Calculated properties

Within BEEF-vdW, Sr3Zn2Sn2 (Immm) (-1.5% biaxial strain in the (001) plane) is found to have a density of states within about 0.2 eV of the Fermi level of 0.579 states/eV per atom, an energy relative to the unstrained cell of 3.384 meV/atom and a mean in-plane stress, positive in tension of -1.004 GPa.

tetragonal Ti3FePdNi3 (P4mm) (on the lattice of Mn3FePdNi3) was studied in hybrid DFT (HSE06), where its net moment equals 0.96 μB/atom.

Within PET-OMat-S (machine-learned potential), orthorhombic ordered Cd0.75Hg0.25S0.75Se0.25 (Amm2) is found to have a shear modulus (Hill average) of 16.12 GPa, a Young's modulus (Hill average) of 43.62 GPa, a Poisson's ratio (Hill average) of 0.353, a longitudinal speed of sound in a polycrystal of 3.618 km/s, a transverse speed of sound in a polycrystal of 1.723 km/s and an elastic Debye temperature of 191.7 K.

Within DFT (r2SCAN), Hf4Co2Cu (R-3m) (+2.4% uniaxial strain along [0001], other dimensions held) is found to have a mean distance to the nearest neighbour of 2.673 Å, a shortest distance from Co to its first shell of neighbours of 2.650 Å and a longest distance from Co to its first shell of neighbours of 3.134 Å.

tetragonal Hf3NbO8 (P-4m2) (-2.25% biaxial strain in the (001) plane, other dimensions held) was studied in MS2 (remark: doubtful: the average over energy may be far from the value at the Fermi level itself, and can even change the other way), where its density of states within about 0.4 eV of the Fermi level equals 0.328 states/eV per atom.

tetragonal Mn3FeCo2 (P4/mmm) was studied in DFT-PBEsol, where its volume equals 10.9 Å³/atom.

tetragonal AgAu2InSb2 (P-4m2) was studied in WC, where its bulk modulus equals 84 GPa.

TiNb15 (Pm-3m) (+0.8% biaxial strain in the (110) plane) was studied in DFT (r2SCAN), where its volume equals 18.0 Å³/atom.

Within DFT-PBEsol, tetragonal TaCo2Al3 (P4/mmm) is found to have a density of states within about 0.2 eV of the Fermi level of 0.509 states/eV per atom, a shear modulus (Hill average) of 107.2 GPa, a Young's modulus (Hill average) of 268.9 GPa, an elastic constant C11 of 322.8 GPa, an elastic constant C12 of 106.6 GPa and an elastic constant C13 of 131.9 GPa.

LaY4 (I4/m) was studied in PET-OMat-S (machine-learned potential), where its shear modulus (Hill average) equals 15.73 GPa, its Young's modulus (Hill average) equals 40.79 GPa, its energy relative to the R-3m structure equals 8.71 meV/atom, its Poisson's ratio (Hill average) equals 0.297, its longitudinal speed of sound in a polycrystal equals 3.332 km/s and its transverse speed of sound in a polycrystal equals 1.790 km/s.

Within DFT-PBEsol, tetragonal ordered Hf0.5Zr0.5CoPdZn (P-4m2) is found to have a density of 10.45 g/cm³, a mean distance to the nearest neighbour of 2.662 Å, a lattice constant a of 4.445 Å, a lattice constant c of 5.880 Å and a mean distance from the Pd site to its 8 nearest neighbours of 2.665 Å.

Within DFT-PBEsol, cubic Fe (Fm-3m) (spins up-up-down-down) is found to have a density of 9.136 g/cm³ and a mean distance to the nearest neighbour of 2.391 Å. Measurements on Fe (α (bcc), Im-3m) find a density of 7.85 g/cm³.